amorphous InGaZnO4 of low density (5.24 g/cm³), O atom (bonded to 2 In and 1 Zn; to 3 In and 1 Zn without the defect; 2.98 Å from the defect) at interstitial H (charge -1; as a hydroxyl; nearest metals Zn at 2.5 Å, Ga at 2.5 Å, In at 2.6 Å, In at 2.7 Å and Zn at 3.0 Å) | r2SCAN (remark: not checked against measurements; a learned potential made the glass; metals trap two of the electrons, and in HSE06 such forms are almost never as stable as charge +1; includes a lasting rearrangement of the glass; without the cell's charged background, about 0.2 eV higher per unit of positive charge; with the core hole its sign may differ) | initial-state O 1s binding-energy shift (relative to its element's mean in the defect-free film): -0.35 eV | initial-state O 1s binding-energy shift (relative to the same atom without the defect): -0.22 eV